DFT (PBE) gives the (210) surface plane of B2 PdBe a specific surface energy of 1.8 J m-2.